Simulation summary

Calculations on the chalcopyrite CuGaS2(110) surface (7.5 Å film) with PBEsol+D3 (remark: doubtful: it includes the strain energy of another functional's geometry) yield a surface energy of 0.9 J/m2. Calculations on ferroelectric orthorhombic HfO2 with PBE yield a calculated smallest direct gap of 4.601 eV. In experiments on HfO2 (phase not stated), the smallest direct gap is 5.9 eV. With PBE, we obtain for the neutral O_i defect in In1 O3 Sc1 in P63/mmc (30-atom cell) a largest shift of a host atom of 0.662 Å. Calculations on the S_N defect (next to 3 Ge and 1 Zn) in Ge1 N2 Zn1 in R3m (1 in 14) with PBE yield a lattice constant a of 3.303 Å, a lattice constant c of 16.11 Å, a mean distance from the doped site to its 4 nearest neighbours of 2.360 Å and a change in volume per atom of 5.910 %. With PBE0@PBE, we obtain for the B1 In1 P1 Sb1(11-20) surface in P3m1 (3.9 Å film) an electron affinity of 3.7 eV. With HSE06@PBE, we obtain for the (111) surface of Li2O in Fm-3m (10.6 Å film) an ionization potential of 5.2 eV. With PBE, we obtain for the Al1 Ga1 Ni1 Pd1(110) surface in P4mm (4.2 Å film) (remark: doubtful: it includes the strain energy of another functional's geometry) a surface energy of 1.3 J/m2. With PBE, we obtain for Ge1 Hf2 O8 Si1 in I-4 an electron effective mass of 1.22 m_e.